Calculated properties

Within r2SCAN+rVV10, t-HfO2:Y (P42/nmc) with 6.25% Y on the cation sublattice and 1.56% charge-compensating V_O on the O sublattice (film constrained in plane to the (001) net of the polar phase, biaxially strained by -3%, own lowest-energy orientation, alloy modeled by one Hf30Y2O63 SQS) is found to have an average QTAIM atomic charge of Y of 2.25 e, an average QTAIM atomic charge of Hf of 2.73 e and an average QTAIM atomic charge of O of -1.37 e.
Within r2SCAN+rVV10, Pbcn-phase HfO2 with Y and Nb substituting 3.12% and 3.12% of the cations, respectively (0 GPa, Hf30YNbO64 quasirandom supercell, single configuration) is found to have an average QTAIM atomic charge of Y of 2.27 e, an average QTAIM atomic charge of Hf of 2.74 e, an average QTAIM atomic charge of Nb of 2.91 e and an average QTAIM atomic charge of O of -1.36 e.
polar orthorhombic (Pca21) ZrO2 with Y on 12.5% of the cation sites and compensating vacancies on 3.12% of the O sites, with the dopants filling adjacent cation planes in turn, normal to the polar phase's a axis (stress-free, Zr28Y4O62 cell) was studied in r2SCAN+rVV10 (remark: the polar phase is strongly distorted), where its average QTAIM atomic charge of Y equals 2.25 e, its average QTAIM atomic charge of Zr equals 2.69 e and its average QTAIM atomic charge of O equals -1.36 e.
Within r2SCAN+rVV10, tetragonal Y:ZrO2 (space group P42/nmc) with 6.25% Y on the cation sublattice, 1.56% compensating vacancies on the O sublattice and sequential dopant filling of adjacent cation layers perpendicular to the polar phase's c axis (Zr30Y2O63 supercell, cell shape and volume relaxed to zero stress) is found to have an average QTAIM atomic charge of Y of 2.26 e, an average QTAIM atomic charge of Zr of 2.70 e and an average QTAIM atomic charge of O of -1.36 e.
Within r2SCAN+rVV10, P42/nmc-phase Hf0.5Zr0.5O2 with 6.25% Y and 3.12% Ti cation substitution, compensated by vacancies on 1.56% of the O sites (0 GPa, Zr15Hf14Y2TiO63 quasirandom supercell, single configuration) is found to have an average QTAIM atomic charge of Y of 2.27 e, an average QTAIM atomic charge of Hf of 2.74 e, an average QTAIM atomic charge of Zr of 2.69 e, an average QTAIM atomic charge of Ti of 2.32 e and an average QTAIM atomic charge of O of -1.36 e.
Y,Gd-codoped polar orthorhombic (Pca2_1) Hf0.5Zr0.5O2 with Y on 3.12% and Gd on 3.12% of the cation sites and compensating vacancies on 1.56% of the O sites (0 GPa, Hf15Zr15YGdO63 quasirandom supercell, single configuration) was studied in r2SCAN+rVV10, where its average QTAIM atomic charge of Y equals 2.25 e, its average QTAIM atomic charge of Hf equals 2.73 e, its average QTAIM atomic charge of Zr equals 2.69 e, its average QTAIM atomic charge of Gd equals 2.18 e and its average QTAIM atomic charge of O equals -1.36 e.
Within r2SCAN+rVV10, vacancy-compensated Y-doped Pca2₁ Hf0.5Zr0.5O2, Y on 6.25% of cation sites and vacancies on 1.56% of O sites ((111) film, equibiaxial strain -1%, one SQS realization, cell contents Hf15Zr15Y2O63) is found to have an average QTAIM atomic charge of Y of 2.23 e, an average QTAIM atomic charge of Hf of 2.73 e, an average QTAIM atomic charge of Zr of 2.69 e and an average QTAIM atomic charge of O of -1.36 e.
Within r2SCAN+rVV10, polar orthorhombic (Pca21) ZrO2 with Y on 6.25% of the cation sites and Ta on 6.25% of the cation sites ((001) film at 0% biaxial strain, one quasi-random Zr28Y2Ta2O64 cell) is found to have an average QTAIM atomic charge of Y of 2.25 e, an average QTAIM atomic charge of Zr of 2.69 e, an average QTAIM atomic charge of Ta of 3.04 e and an average QTAIM atomic charge of O of -1.34 e.
Within r2SCAN+rVV10, Y,Sc-codoped polar orthorhombic (Pca2_1) HfO2 with Y on 3.12% and Sc on 3.12% of the cation sites and compensating vacancies on 1.56% of the O sites (0 GPa, Hf30YScO63 quasirandom supercell, single configuration) is found to have an average QTAIM atomic charge of Y of 2.25 e, an average QTAIM atomic charge of Hf of 2.73 e, an average QTAIM atomic charge of Sc of 2.10 e and an average QTAIM atomic charge of O of -1.37 e.